First-principles data

PBEsol+SOC predicts that CsRbNp2Cu2S6 (space group Amm2) has a near-Fermi-level density of states (DOS, window half-width ≈ 0.4 eV) of 0.854 states/eV per atom, a maximum local spin moment of 2.782 μB, a magnitude of the largest atomic orbital magnetic moment of 2.968 μB and an energy relative to the composition-weighted average of CsNpCuS3 and RbNpCuS3 in their Cmcm forms of 1.944 meV atom⁻¹.
vdW-DF2 gives Cd_Sb in hafnium antimonide Hf2Sb (space group I4/mmm, #139) (1 in 16) a near-Fermi-level density of states (DOS, window half-width ≈ 0.4 eV) of 0.732 states/eV per atom.
r²SCAN+rVV10 predicts that Sr2CoO2Cl2 (space group I4/mmm, #139) has a near-Fermi-level density of states (DOS, window half-width ≈ 0.4 eV) of 0.100 states/eV per atom, a spin polarization near E_F of -41.32 % and a maximum local spin moment of 2.413 μB.
HSE06 predicts that In substituting for Sn in VSnO2 (space group R-3m) (1 in 7) (remark: doubtful: the cell isn't fully relaxed) has a near-Fermi-level density of states (DOS, window half-width ≈ 0.4 eV) of 0.078 states/eV per atom, a spin polarization near E_F of 1.63 %, a M_tot per cell of 13.9 μB and a maximum local spin moment of 1.692 μB.
MGGAC gives Ge_Si in Sc5SiTe4 (space group I4/m, #87) (1 in 4) a near-Fermi-level density of states (DOS, window half-width ≈ 0.4 eV) of 0.518 states/eV per atom.
r²SCAN+SOC predicts that Y_La (next to 2 As, 1 P and 3 Se) in La8As3PSe4 (space group R-3m, #166) (1 in 16) has a near-Fermi-level density of states (DOS, window half-width ≈ 0.4 eV) of 0.416 states/eV per atom.
r2SCAN gives CaNb2IrPt intermetallic (space group Fmm2, #42) a near-Fermi-level density of states (DOS, window half-width ≈ 0.4 eV) of 0.630 states/eV per atom, a Voigt–Reuss–Hill shear modulus of 52.67 GPa, a Young's modulus (Voigt–Reuss–Hill average) of 140.8 GPa, an isotropic Poisson ratio (VRH) of 0.337, a longitudinal acoustic velocity (polycrystalline average) of 4.694 km/s and a polycrystalline transverse sound velocity of 2.329 km/s.
r2SCAN predicts that Sb_Sn in In3SnBi intermetallic (space group P-1, #2) (1 in 6) has a near-Fermi-level density of states (DOS, window half-width ≈ 0.4 eV) of 0.356 states/eV per atom.